{"compound": "AuPt2Fe (110) surface", "space_group": "P4/mmm, no. 123", "system": "5.9 Å film", "method": "DFT-PBEsol", "mean distance to the nearest neighbour [Å]": 2.632, "distance between the film's outermost nuclei [Å]": 4.183, "shortest distance between two atoms [Å]": 2.543}
{"compound": "MnKTe2 (100) surface", "space_group": "I-4m2, no. 119", "system": "6.4 Å film", "method": "DFT-PBEsol", "mean distance to the nearest neighbour [Å]": 2.769, "distance between the film's outermost nuclei [Å]": 4.840, "shortest distance between two atoms [Å]": 2.404}
{"compound": "FeTi2 (101) surface", "space_group": "I4/mmm, no. 139", "system": "8.4 Å film", "method": "DFT-r2SCAN", "mean distance to the nearest neighbour [Å]": 2.409, "distance between the film's outermost nuclei [Å]": 7.519, "shortest distance between two atoms [Å]": 2.282}
{"compound": "GaCu2Y3Mg3 (10-10) surface", "space_group": "P-62m, no. 189", "system": "6.4 Å film", "method": "DFT-r2SCAN", "mean distance to the nearest neighbour [Å]": 2.778, "distance between the film's outermost nuclei [Å]": 4.957, "shortest distance between two atoms [Å]": 2.705}
{"compound": "CuScSSe (100) surface", "space_group": "C2/m, no. 12", "system": "18.6 Å film", "method": "DFT-HSE06", "mean distance to the nearest neighbour [Å]": 2.396, "distance between the film's outermost nuclei [Å]": 16.75, "shortest distance between two atoms [Å]": 2.246}
{"compound": "AuCaSr2 (010) surface", "space_group": "Pnma, no. 62", "system": "5.2 Å film", "method": "DFT-r2SCAN", "mean distance to the nearest neighbour [Å]": 3.099, "distance between the film's outermost nuclei [Å]": 3.744, "shortest distance between two atoms [Å]": 3.072}
{"compound": "Ni4Au3", "space_group": "I4/mmm", "system": "(100) surface, 6.9 Å film", "method": "DFT-PBEsol", "mean distance to the nearest neighbour [Å]": 2.463, "distance between the film's outermost nuclei [Å]": 5.629, "shortest distance between two atoms [Å]": 2.291}
{"compound": "WTi5Ge2Si2 (010) surface", "space_group": "Cmmm, no. 65", "system": "8.7 Å film", "method": "DFT-r2SCAN", "mean distance to the nearest neighbour [Å]": 2.604, "distance between the film's outermost nuclei [Å]": 6.905, "shortest distance between two atoms [Å]": 2.562}
{"compound": "CrLiKO4 (100) surface", "space_group": "I-4, no. 82", "system": "8.3 Å film", "method": "DFT-HSE06", "mean distance to the nearest neighbour [Å]": 1.822, "distance between the film's outermost nuclei [Å]": 7.330, "shortest distance between two atoms [Å]": 1.603}
{"compound": "LaPtPdGa2", "space_group": "P4/nmm", "system": "(100) surface, 8.6 Å film", "method": "DFT-r2SCAN", "mean distance to the nearest neighbour [Å]": 2.612, "distance between the film's outermost nuclei [Å]": 6.973, "shortest distance between two atoms [Å]": 2.480}
{"compound": "Cu5Sc6Mg (010) surface", "space_group": "Cmmm, no. 65", "system": "20.8 Å film", "method": "DFT-r2SCAN", "mean distance to the nearest neighbour [Å]": 2.732, "distance between the film's outermost nuclei [Å]": 18.87, "shortest distance between two atoms [Å]": 2.654}
{"compound": "RaSb2O6 (10-11) surface", "space_group": "P-31m, no. 162", "system": "11.0 Å film", "method": "DFT-HSE06", "mean distance to the nearest neighbour [Å]": 2.044, "distance between the film's outermost nuclei [Å]": 9.609, "shortest distance between two atoms [Å]": 1.850}